Computed values

a-InGaZnO₄ (cooling rate 270 K/ps), O atom (bonded to 1 In, 1 Ga and 1 Zn; 2.79 Å from the defect) at interstitial H (charge -1; as H on metal; nearest metals Zn at 1.6 Å, In at 2.1 Å, Ga at 2.3 Å, Ga at 2.9 Å and Ga at 3.0 Å) by LAK on r2SCAN geometries (remark: such values missed their lab check; a learned potential made the glass; usually not the lowest form at this charge) => ¹⁷O NMR quadrupolar coupling parameter C_Q 3.58 MHz
cluster of 6 cobalt atoms on an octahedrally coordinated (1T) HfS₂ monolayer, lowest heaped or upright form by r2SCAN+rVV10 => d_min(Co-Co) in the cluster 2.38 Å, shortest bond length to surface S 2.09 Å, total Bader charge of the cluster 1.43 e, total Hirshfeld spin moment of the cluster 8.8 μ_B, E_adh, frozen free-cluster reference (positive = bound) 8.54 eV